{"formula": "bare Ge(100) p(2x2) slab with tilted dimers", "case": "one impact of a neutral 15 eV Ar atom, incident along the normal, aimed at a point 0.1 Å from the middle of the widest gap between the top atoms, on a line that passes 1.88 Å from Ge 1.6 Å below the top and 0.26 Å from Ge 3.0 Å below the top, slab at 0 K, depths below the host's highest atom, negative above it", "xc": "r²SCAN molecular dynamics", "remark": "one trajectory, not a mean", "kinetic energy of the slab (at 1.3 fs) [eV]": 0.00, "kinetic energy of the slab (at 8.9 fs) [eV]": 0.00, "kinetic energy of the slab (at 16.6 fs) [eV]": 0.00, "kinetic energy of the slab (at 24.3 fs) [eV]": 0.01, "kinetic energy of the slab (at 32.4 fs) [eV]": 0.06, "kinetic energy of the slab (at 41.9 fs) [eV]": 0.65}
{"formula": "single Zr atom adsorbed on a free-standing 1H-MoS2 monolayer containing one substitutional Re at one Mo site", "case": "at the transition state for passing through", "xc": "r²SCAN+rVV10", "shortest Zr-Mo distance [Å]": 2.90, "deformation energy of the sheet [eV]": 7.69}
{"formula": "gas-phase insertion Pt(MeCp)(CH3)3 + SiF2 → Pt(SiF2CH3)(MeCp)(CH3)2", "xc": "transition-state theory with Eckart tunneling on r²SCAN-D4//ωB97X-D3(BJ)", "remark": "the same calculation in ωB97M-V missed its lab check on rates; a far lower saddle may exist; may be far slower at low pressure", "log10 of the rate constant in cm³ molecule⁻¹ s⁻¹ (100 °C, high-pressure limit)": -26.2, "log10 of the rate constant in cm³ molecule⁻¹ s⁻¹ (200 °C, high-pressure limit)": -23.9, "log10 of the rate constant in cm³ molecule⁻¹ s⁻¹ (300 °C, high-pressure limit)": -22.3, "log10 of the rate constant in cm³ molecule⁻¹ s⁻¹ (400 °C, high-pressure limit)": -21.2}
{"formula": "a bilayer of GaSe-type Ga2SSe (Se-Ga-Ga-S from the bottom) on PtSe2 midway between AbC AbbA and AbC BccB stacking", "case": "sites lettered from the bottom, anions in capitals, strained to a common lattice", "xc": "rev-vdW-DF2", "remark": "not checked against measurements; sensitive to the choice of valence shells", "energy relative to AbC AbbA stacking [meV per unit cell]": 17.60, "interlayer spacing between the facing atomic planes [Å]": 3.229}
{"formula": "TiN", "sg": "Fm-3m", "case": "C migration by the interstitial mechanism, at rest C takes a site of N and pushes that atom out, at the highest saddle for diffusion in three dimensions, C next to 2 N", "xc": "r2SCAN meta-GGA", "shortest C-N distance [Å]": 1.40, "distance of C from the nearest ideal N site [Å]": 1.50, "length of C's hop [Å]": 0.51}
{"formula": "Cl on O's site in amorphous In-Zn oxide (In:Zn = 2:1)", "case": "mean over sites", "xc": "HSE06 (relaxed in HSE06) + transition-state theory with r²SCAN prefactors", "remark": "a learned potential made the glass; not checked against measurements; only 4 of 8 sites gave a value; a lower hop is often missed; one hop doesn't show how mobile it is", "log10 of the lowest-barrier hop's rate per second (charge +1, Cl moves to another place, at 100 °C)": -7.7, "log10 of the lowest-barrier hop's rate per second (charge +1, Cl moves to another place, at 250 °C)": -1.6, "log10 of the lowest-barrier hop's rate per second (charge +1, Cl moves to another place, at 400 °C)": 1.7}
{"formula": "the gas-phase dissociation TeCl(NHtBu)⁺ → Te(NHtBu)⁺ + Cl", "xc": "ωB97M-V//ωB97X-D3(BJ)", "remark": "not checked against measurements; a ground state's spin is unsure; spin-contaminated; the ion is at best metastable", "dissociation energy at 0 K [eV]": 2.45}
{"formula": "TiC (titanium carbide)", "sg": "Fm-3m, No. 225", "case": "Cd-for-C substitution", "xc": "r2SCAN meta-GGA", "Bader charge of Cd [e]": -0.19, "magnetic moment of Cd [μB]": 0, "relaxation volume [Å³]": 16.6, "shortest Cd-Ti distance [Å]": 2.46, "shortest Cd-C distance [Å]": 3.06}